Simulation summary

At the optB88-vdW//rev-vdW-DF2 level, the reaction Ni(PF3)4(g) + 6 SiH2Cl2(g) → NiSi2(s) + 4 SiHCl3(g) + 4 PF3(g) + 4 H2(g) (remark: this method missed its lab check, putting depositions too far uphill) shows a ΔEel for the reaction of 0.66 eV, a reaction free energy at 200 °C with each gas at 1 bar of -2.67 eV, a reaction free energy at 300 °C with each gas at 1 bar of -3.28 eV and a reaction free energy at 400 °C with each gas at 1 bar of -3.88 eV.
According to RPBE//rev-vdW-DF2, the reaction Ta((CH3)3CNH2)N* → TaN* + (CH3)3CNH2* on N-terminated ε-TaN(10-11) has a reaction barrier measured from the adsorbed reactant of 1.66 eV.
At the DFT (r2SCAN) level, a Zn atom (bonded to 4 O; 3.34 Å from the defect) at interstitial H (charge -1; as a hydroxyl; nearest metals Ga at 2.5 Å, Zn at 2.5 Å, In at 2.6 Å, In at 2.6 Å and Zn at 3.3 Å) in InGaZnO4 (amorphous, quench rate = 3 K/ps) (remark: such values missed their lab check; a learned potential made the glass; it may ionize in a larger cell; metals trap two of the electrons, and in HSE06 such forms are almost never as stable as charge +1) shows a ⁶⁷Zn NQCC (C_Q) of -24.9 MHz and an asymmetry parameter of the nuclear quadrupole interaction of 0.35.
At the r2SCAN + transition-state theory with a kT/h prefactor level, an oxygen vacancy near the a-SiO2/β-Ga2O3(-201) interface (1.0 Å into the β-Ga2O3 from interface 1, total charge +1, reaction: H in the O vacancy → the vacancy + H on a nearby anion) (remark: one path at one site in one model; not checked against measurements) shows a base-10 logarithm of the zero-point-corrected forward rate in s⁻¹ at 125 °C of -10.9, a base-10 logarithm of the zero-point-corrected forward rate in s⁻¹ at 400 °C of -0.9, a decadic logarithm of the ZPVE-corrected rate constant of the reverse reaction in s⁻¹ at 125 °C of 10.4 and a decadic logarithm of the ZPVE-corrected rate constant of the reverse reaction in s⁻¹ at 400 °C of 11.7.
At the binary-encounter-Bethe (BEB) theory on Hartree-Fock orbitals with an ωB97M-V threshold level, gaseous SnCl2(OtBu) (name: (tert-butoxo)dichlorotin) (remark: not checked against measurements) shows a maximum total electron-impact ionization cross section of 20.8 Å² and an electron energy at which the ionization cross section peaks of 74 eV.
According to DFT (r2SCAN), an O atom (bonded to 1 Ga and 2 Zn; to 2 Ga and 2 Zn without the defect; 2.59 Å from the defect) at an O vacancy holding one H (charge -1; as H on metal; the missing O was bonded to 2 Ga and 2 Zn; nearest metals Ga at 1.4 Å, Ga at 1.7 Å, Ga at 2.1 Å, Ga at 3.0 Å and Ga at 3.6 Å) in amorphous oxide of Ga and Zn in the atomic ratio 5:1 (remark: not checked against measurements; a learned potential made the glass; metals trap two of the electrons, and in HSE06 such forms are almost never as stable as charge +1; without the cell's charged background, about 0.2 eV higher per unit of positive charge; with the core hole its sign may differ) has an O 1s binding energy shift without final-state effects, relative to the O average in the defect-free film of -0.97 eV and an initial-state ΔBE(O 1s) vs. the same atom without the defect of -0.44 eV.
According to r2SCAN on r2SCAN+rVV10 geometries, the reaction Si-O + HCl → Si-Cl + H-O of one molecule with one Si-O bond in phosphosilicate glass (PSG) with P:Si = 1:8 (Si32P4O74 model) (attack at the Si of one SiO4 unit, 1.63 Å bond taken as typical, leaving O shared by 2 Si with a bridging angle of 156°) (remark: barely checked against measurements; the glass is a bond-switching model; probably about 0.2 eV too low, to judge by coupled cluster on molecules; the highest of 3 saddles; a higher saddle may lie on the way) has a transition state energy ETS (referenced to the free gas and pristine glass) of 2.10 eV and an activation energy Ea from the lowest-energy pre-reaction state at the bond of 2.30 eV.
According to optB88-vdW//rev-vdW-DF2, the reaction MoCl5* → MoCl4* + Cl* on Mo(110) precovered with 5.3 Cl per nm² (1.12 nm² cell) (remark: the same calculation in rev-vdW-DF2 missed its lab check on clean surfaces' barriers; the layer rearranges into a higher form than its reference, and a lower one may exist; the barrier may be too low, as DFT didn't follow the whole path; the clean surface's value is doubtful) has an ETS(covered) − ETS(clean), both relative to the gas phase of 2.06 eV.
At the hybrid DFT (HSE06) level, La at the Hf position (La_{Hf}) in monoclinic HfO2 (No. 14) (lowest-energy structure taken separately for each charge) (remark: the supercell may bias an open shell's anisotropy; not checked against measurements) shows a change in defect formation energy at -1.5% volumetric strain under hydrostatic deformation, charge state 0 of 256 meV, a change in defect formation energy at +1.5% volumetric strain under hydrostatic deformation, charge state 0 of -288 meV, an E_form(ε_biax = -2%) − E_form(ε_biax = 0), (001) plane, q = 0 of 456 meV, an E_form(ε_biax = +2%) − E_form(ε_biax = 0), (001) plane, q = 0 of -460 meV, a ΔEf (q = 0) at -1% strain under uniaxial stress along [100] of 43 meV and a ΔEf (q = 0) at +1% strain under uniaxial stress along [100] of -55 meV.
According to LAK, Pd3Pb2As (Cmc21) (r2SCAN structure, axes c < b < a) has a resistivity–mean free path product for transport along a, constant-λ approximation of 25.9 ×10⁻¹⁶ Ω m², a ρ₀λ product along b (constant mean free path approximation) of 23.4 ×10⁻¹⁶ Ω m², a ρ₀λ product along c (constant mean free path approximation) of 22.7 ×10⁻¹⁶ Ω m² and a product of bulk resistivity and electron mean free path ρ0λ (constant λ, conductivity averaged over directions) of 23.9 ×10⁻¹⁶ Ω m².
At the r2SCAN+rVV10 level, dichlorobis(cyclopentadienyl)hafnium adsorbed on pristine C54-TiSi2(001) (1.57 nm² periodic slab model) (remark: the adsorbed molecule has a nearly broken bond; the slab has a lower form) shows a d(Hf_ads–Si_surf), shortest of 2.61 Å, a d(Cl_ads–Ti_surf), shortest of 2.38 Å, a d(C_ads–Ti_surf), shortest of 2.36 Å, a maximum Hf-C bond strain in the molecule on adsorption of 79 % and a Bader charge of the adsorbate of -0.62 e.
According to rev-vdW-DF2, the reaction Co(tmeda)Cl2* + SiI3* → Co(tmeda)Cl* + SiClI3* on Co/Si-terminated CoSi(100) (tmeda: tetramethylethylenediamine) (remark: close to its periodic image, so may depend on the cell's size; the barrier may be too low, as DFT didn't follow the whole path; the barrier may be far too high, as the path may not begin at the reactant's lowest pose) has a Co-Cl bond length in the transition state (breaking bond) of 2.90 Å, a Cl–Si distance in the transition state, forming bond of 3.00 Å, a magnitude of the TS imaginary frequency with the slab atoms held fixed of 46 cm⁻¹, a net Bader charge on the adsorbate in the activated complex of -0.55 e and a zero-point energy contribution to the forward activation barrier of -0.02 eV.
At the HSE06-D3(BJ)//r2SCAN+rVV10 with a ωB97M-V cluster correction level, the etch step (*Si)3SiF + H2O(g) → (*Si)3Si(OH) + HF(g) (H2O replacing F) on Si(111) with a single fluorine atom chemisorbed on each first-layer silicon atom (lateral cell size: 1.15 nm²) (remark: not checked against measurements) shows a reactant adsorption energy (negative if bound) of -0.22 eV, a reaction energy from separated reactants to separated products of 0.25 eV, a ΔE (separated reactants → adsorbed products) of 0.08 eV and a desorption energy of the gas-phase product of 0.17 eV.
At the ωB97M-V/SMD//B3LYP-D4 level, the third transition state in the aqueous cleavage of the Si-N bond of Si(NH2)2F-NHSiH3 (a cluster model of silicon nitride) by H3PO4 with H3O⁺ (3 further explicit waters, etchant at 1 mol/L, its parts already together, associative path; at this point: Si-O forms) shows a bond order (Wiberg) of the Si–N linkage to the departing fragment of 0.84, an IAO charge on the central Si atom of 1.84 e, an IAO charge on the leaving N of -1.16 e and a Wiberg bond order (WBO) of the forming silicon–oxygen bond of 0.06.
At the ωB97M-V/SMD//B3LYP-D4 with 12 explicit outer waters level, the reaction [Zn(H2O)6]²⁺ + C3H4N2 ⇌ [Zn(C3H4N2)(H2O)5]²⁺ + H2O in aqueous solution (ligand, in any protonation state: pyrazole) (remark: this method missed its lab check; the method's mean absolute error on like measurements is 1.8 log units) shows a log10 of the stability constant at 25 °C of 3.7 and a standard Gibbs free energy change for the reaction at 25 °C of -20.9 kJ mol⁻¹.
At the hybrid DFT (HSE06) level, cubic BAs (No. 216) shows an isotropic on-site force constant of B of 17.8 eV/Å².